Simulation summary

Formula, Space group, System, Theory, Remark, Result
alpha-quartz SiO2, P3221, "interstitial Fe, net spin 3 μB at charge +1 and 4 μB at charge 0, in a metastable form at charge +1", hybrid DFT (HSE06), -, ε(0/1+) − E_v 6.18 eV; E_c − ε(0/1+) 1.64 eV
"Mn(EtCp)2 adsorbed on hydroxylated α-Al2O3(0001), with 15.3 bridging OH per nm²", -, "coverage 0.73 per nm², intact", RPBE-D3//r2SCAN+rVV10, not checked against measurements, E_ad (negative values indicate attraction to the surface) -1.06 eV
reaction Ni(cyclo[C(CHCH3)CHCHCHCH])(EtCp)* → Ni(EtCp)* + cyclo[C(CHCH3)CHCHCHCH]* on Ni/Si-terminated NiSi(111), -, -, harmonic transition-state theory on rev-vdW-DF2, "this method missed its lab check on barriers; the barrier may be far too high, as the path may not begin at the reactant's lowest pose", "log10 of the forward rate constant in s⁻¹ at 200 °C 8.9; log10 of the forward rate constant in s⁻¹ at 300 °C 9.8; log10 of the forward rate constant in s⁻¹ at 400 °C 10.5; log10(k_rev/s⁻¹) at 300 °C, per site at unit coverages -1.1"
a-InGaZnO4, -, "O atom (bonded to 2 In and 1 Zn; to 2 In and 2 Zn without the defect; 1.79 Å from the defect) at an O vacancy (charge 0; the missing O was bonded to 3 In and 1 Ga; nearest metals In at 1.9 Å, In at 2.0 Å, In at 2.5 Å, Ga at 2.5 Å and Ga at 2.9 Å)", DFT (r2SCAN), such values missed their lab check; a learned potential made the glass, nuclear quadrupole coupling constant C_Q of ¹⁷O 4.29 MHz; asymmetry parameter η of the electric field gradient tensor 0.59
isolated system of one neutral gallium atom and one neutral cesium atom, -, "lowest electronic state found, relative to the separate atoms", scalar-relativistic Hartree-Fock, not checked against measurements, interaction energy at a separation of 0.3 Å 10077.6 eV; interaction energy at a separation of 0.35 Å 6818.7 eV; interaction energy at a separation of 0.4 Å 4781.9 eV; interaction energy at a separation of 0.45 Å 3360.5 eV; interaction energy at a separation of 0.5 Å 2425.1 eV; interaction energy at a separation of 0.6 Å 1365.9 eV
isolated system of one neutral cobalt atom and one neutral nickel atom, -, "lowest electronic state found, classical scattering by the repulsive part of the potential, by centre-of-mass energy", scalar-relativistic MP2, "not checked against measurements; less sure, as one determinant describes the pair poorly; far from CCSD(T), as second order isn't enough", σ_m at 100 eV 3.11 Å²; σ_m at 300 eV 1.96 Å²; σ_m at 1000 eV 1.06 Å²; σ_m at 3000 eV 0.566 Å²
Σ43 (335)[1-10] symmetric tilt grain boundary in CsCl-type RuAl, -, -, DFT (r2SCAN), -, minimum Al-Al distance 2.66 Å; shortest aluminum-ruthenium distance 2.40 Å; minimum Ru-Ru distance 2.30 Å
Ga-Zn-O in the amorphous phase (Ga:Zn at. ratio 1:2), -, "O atom (bonded to 4 Zn at 1.93 to 2.02 Å), defect-free, quenched sample 2", DFT (r2SCAN), such values missed their lab check; a learned potential made the glass, nuclear quadrupole coupling constant C_Q of ¹⁷O -2.51 MHz; asymmetry parameter η of the electric field gradient tensor 0.76
bare Ru(0001), -, "reaction Hf(NEtMe)4 → C12H31HfN4* + H* (by C-H scission; Hf(NEtMe)4 = tetrakis(ethylmethylamido)hafnium) at a full inhibitor layer of butanethiol (bound by BuSH → C4H9S* + ½ H2; 5.7 per nm²), 1.57 nm² cell, gas at 10 Pa", transition-state theory on rev-vdW-DF2//r2SCAN+rVV10, "not checked against measurements; from a constrained structure, not a true saddle; the final products' energy is unknown; with estimated vibrations", "log10 of the net turnover frequency in s⁻¹ at 150 °C, neglecting competing reactions -72.0; log10 of the net turnover frequency in s⁻¹ at 250 °C, neglecting competing reactions -59.6; log10 of the net turnover frequency in s⁻¹ at 350 °C, neglecting competing reactions -51.1"
the gas-phase dissociative ionization e⁻ + AuBr2 → AuBr + Br⁺ + 2 e⁻, -, -, CCSD(T)//ωB97X-D3(BJ), not checked against measurements, reaction threshold energy from thermochemistry at 0 K 13.71 eV
amorphous In-Ga-Zn oxide (In:Ga:Zn = 2:2:1), -, "In atom (bonded to 6 O; 3.35 Å from the defect) at interstitial H (charge -1; as a hydroxyl; nearest metals Ga at 2.3 Å, Ga at 2.8 Å, In at 2.9 Å, Zn at 2.9 Å and In at 3.3 Å)", DFT (r2SCAN), "such values missed their lab check, which had only other elements; a learned potential made the glass; metals trap two of the electrons, and in HSE06 such forms are almost never as stable as charge +1; includes a lasting rearrangement of the glass", nuclear quadrupole interaction constant C_Q(¹¹⁵In) 278 MHz; asymmetry parameter η of the electric field gradient tensor 0.01
Au diffusion along the Σ5 (310)[001] symmetric tilt grain boundary in fcc Cu, -, -, DFT (PBEsol), the same calculation in r2SCAN missed its lab check, "total activation energy for diffusion along [001] 1.48 eV; total activation energy for diffusion along [1-30] 1.64 eV; minimum activation energy over directions, referenced to bulk diffusion -0.45 eV; segregation-corrected activation energy difference, Q_gb + E_seg − Q_bulk (easiest direction) -1.13 eV"
gaseous W(NtBu)2(NMe2), -, name: bis(tert-butylimido)(dimethylamido)tungsten, ωB97M-V without VV10//ωB97X-D3(BJ), not checked against measurements, mean static electronic polarizability ⟨α⟩ 30.2 Å^3
surface step TiBr4* + SiH3* → TiBr3* + SiH3Br* on the silicon-terminated (111) face of C54 TiSi2, -, -, harmonic transition-state theory on RPBE//rev-vdW-DF2, -, "log10 of the forward rate constant in s⁻¹ at 200 °C, per site at unit coverages 5.8; log10 of the forward rate constant in s⁻¹ at 300 °C, per site at unit coverages 6.9; log10 of the forward rate constant in s⁻¹ at 400 °C, per site at unit coverages 7.6"
TiAlN2, I41/amd, "Si on Al's site, an ordered alloy", DFT (r2SCAN), -, net Bader charge of silicon 3.10 e; μ(Si) 0.0 Bohr magnetons; Ω_rel -1.0 Å^3; shortest silicon-nitrogen distance 1.89 Å
an isolated pair of neutral Mo and Sb atoms, -, "lowest electronic state found, classical scattering by the repulsive part of the potential, by centre-of-mass energy", scalar-relativistic PBE0, not checked against measurements, σ_m at 100 eV 5.47 Å²; σ_m at 300 eV 3.42 Å²; σ_m at 1000 eV 1.89 Å²; σ_m at 3000 eV 1.03 Å²
4H-silicon carbide, P63mc, "Fe_C, 4H polytype, quasi-cubic (k) C site, neutral, Fe relaxed off the site, like an interstitial beside a vacancy", hybrid DFT (HSE06), "from a small supercell, whose images affect the defect strongly", interatomic distance between Fe and the 4th nearest of the silicon atoms neighboring it or its starting position 2.72 Å; Fe–Si bond-stretching force constant (4th closest Si atom among the neighbours of Fe and of its original site) -3.1 eV/Å²
substitution step from [MoO2F2(H2O)2] + HF to [MoOF3(OH)(H2O)] + H2O in water, -, -, PBE0-D3(BJ)/SMD//B3LYP-D4 with no outer waters, "not checked against measurements, and ωB97M-V/SMD's mean absolute error on binding constants is 8.1 log units", logarithmic equilibrium constant log K at 25 °C -2.8
gas-phase dissociation MnCp⁻ → Mn + Cp⁻, -, -, ωB97M-V//ωB97X-D3(BJ), not checked against measurements, fragmentation energy at 0 K 1.17 eV
MoI2* dissociation to MoI* and I* on the Mo/N termination of β-Mo2N(001), -, -, RPBE//rev-vdW-DF2, the program warned about an electronic state, reaction barrier measured from the adsorbed reactant 0.22 eV
adsorbate-free (111) surface of CoSi2 whose outermost trilayer is Si-Co-Si, -, "HfCl4 adsorbed, 1.10 nm² cell", optB88-vdW//r2SCAN+rVV10, not checked against measurements, "molecular adsorption energy, E(surface + molecule) − E(surface) − E(molecule) -0.77 eV"
an adlayer of atomic B on Pt(111), -, 1.29 nm² cell, optB88-vdW//rev-vdW-DF2, -, mean energy of formation per adsorbate from BH3(g) and H2(g) at 0.8 per nm² -1.81 eV; mean energy of formation per adsorbate from BH3(g) and H2(g) at 2.3 per nm² -1.80 eV
polar orthorhombic (Pca21) ZrO2 with Y on 6.25% of the cation sites and Ta on 6.25% of the cation sites, -, "(001) film at 0% biaxial strain, one quasi-random Zr28Y2Ta2O64 cell", DFT (r2SCAN), not checked against measurements, "mean static dielectric constant at fixed strain 26.3; film k value (static, out-of-plane, fixed strain) 28.1; average high-frequency dielectric constant ε_∞ 5.02; ε_11^S (static, a = long axis) 22.2; ε_22^S (static) 28.7; static dielectric constant along the polar c axis at fixed strain 28.1"
"breaking of the Si-Sn bond in a cluster model of SiGeSn, Si(OH)3-SnH3, on reaction with HF in the aqueous phase", -, "3 further explicit waters, etchant at 1 mol/L, associative path", ωB97M-V/SMD//B3LYP-D4, this method missed its lab check, Gibbs free energy of the product complex relative to the separated reactants at 25 °C -97.0 kJ mol⁻¹
"SiHMe3 adsorbed on fluorinated monoclinic ZrO2(-111), with 18.0 F per nm²", -, "coverage 0.75 per nm², intact", HSE06-D3//r2SCAN+rVV10, "not checked against measurements; the surface is metastable, as it has a lower form; a bond of the surface opens", E_ad (negative values indicate attraction to the surface) -0.98 eV
Al3Ni2, P-3m1, "off-center O on the Al site, the 1a Al site", DFT (r2SCAN), not checked against measurements, "formation energy relative to the most stable O site in the extreme Ni-rich limit, where a native defect has zero formation energy 3.06 eV; formation energy relative to the most stable O site in the extreme Al-rich limit, where a native defect has zero formation energy 4.70 eV; formation energy relative to the most stable O site, at the midpoint of the chemical potential range 3.88 eV"
MoSi2, I4/mmm, "C11b structure, under a constant hydrostatic tension of 2 GPa, in shear on (110) along [1-11], other stresses relaxed, stress and strain counted from the hydrostatic state", RPBE, -, shear component of the Cauchy stress at an imposed shear strain of 1.4% 2.39 GPa; shear component of the Cauchy stress at an imposed shear strain of 3.5% 5.93 GPa; shear component of the Cauchy stress at an imposed shear strain of 7% 11.5 GPa; shear component of the Cauchy stress at an imposed shear strain of 10.5% 16.4 GPa; shear component of the Cauchy stress at an imposed shear strain of 14% 20.5 GPa; shear component of the Cauchy stress at an imposed shear strain of 17.5% 23.6 GPa
hydrogen-terminated Si(001)-2×1 surface, -, "reaction SiHCl3(g) + H* → SiHCl2* + HCl(g) (exchange with a surface group; the two bonds swap partners) at a surface Ge atom next to Ge, 2.36 nm² cell", rev-vdW-DF2//r2SCAN+rVV10, not checked against measurements, reactant adsorption energy (negative if bound) -0.30 eV; energy of reaction between isolated reactants and isolated products 0.38 eV; reaction energy excluding product desorption (separated reactants to adsorbed products) 0.24 eV; desorption energy of the gaseous product 0.13 eV
polar orthorhombic (Pca21) ZrO2 with Ge on 6.25% of the cation sites, -, "(111) film at +1% biaxial strain, one quasi-random Zr30Ge2O64 cell, single domain, axis 1 the long one and 3 along the polarization as counted from fluorite", r2SCAN+rVV10, not checked against measurements, C11 277 GPa; C22 365 GPa; C33 373 GPa; C23 127 GPa; C13 83 GPa; C12 106 GPa
reaction Sc(CH3C(O)CHC(CH2)O)(acac)* → Sc(acac)* + CH3C(O)CHC(CH2)O* on Al/Sc-terminated Al3Sc(111), -, acac: acetylacetonate, optB88-vdW//rev-vdW-DF2, this method puts whole depositions too far uphill, "reaction energy relative to isolated adsorbed species, without coadsorbate interactions 0.74 eV"
monoclinic hafnium dioxide, P21/c, "Au_Hf, net spin 1 μB at charge -4 and 0 μB at charge -5", DFT (r2SCAN), it has rearranged away from the named sites; one charge is never the lowest (negative U); an unsure charge correction, "mass-weighted displacement ΔQ between charge states -4 and -5 4.73 amu^½ Å; max. atomic displacement, -4/-5 0.33 Å"
HfSiO4 (hafnium orthosilicate), I41/amd, "Al_Si, net spin 1 μB at charge 0 and 0 μB at charge -1", DD-r2SCAN, the same atoms are lower as another defect, ε(1−/0) − E_v 1.45 eV; E_c − ε(1−/0) 7.14 eV